Task: estimate the r²SCAN+rVV10 result for an m-ZrO2 (100) slab in vacuum (P21/c, 8 cation layers) (pristine surface) (remark: not checked against measurements).
Answer: distance between cation planes 1 and 2, counting inward from the surface (average of top and bottom faces) 2.216 Å, distance between cation planes 2 and 3, counting inward from the surface (average of top and bottom faces) 2.807 Å, distance between cation planes 3 and 4, counting inward from the surface (average of top and bottom faces) 2.261 Å and distance between cation planes 4 and 5, counting inward from the surface (average of top and bottom faces) 2.805 Å

Task: estimate the r²SCAN+rVV10 result for a free-standing (110) film of 8 cation layers cut from polar orthorhombic (Pca21) HfO2 (polar axis c, with 1 H2O taken up on each face per 36 Å² cell) (remark: not checked against measurements).
Answer: distance between cation planes 1 and 2, counting inward from the surface (average of top and bottom faces) 1.446 Å, distance between cation planes 2 and 3, counting inward from the surface (average of top and bottom faces) 2.118 Å, distance between cation planes 3 and 4, counting inward from the surface (average of top and bottom faces) 1.538 Å and distance between cation planes 4 and 5, counting inward from the surface (average of top and bottom faces) 2.069 Å

Q: What does r²SCAN+rVV10 give for a free-standing (100) film of 6 cation layers cut from monoclinic (P21/c) Hf0.5Zr0.5O2 (Hf and Zr in alternate planes, at -3% biaxial strain, bare) (remark: not checked against measurements)?
A: The distance between cation planes 1 and 2, counting inward from the surface (average of top and bottom faces) is 2.291 Å, the distance between cation planes 2 and 3, counting inward from the surface (average of top and bottom faces) is 2.831 Å and the distance between cation planes 3 and 4, counting inward from the surface (average of top and bottom faces) is 2.322 Å.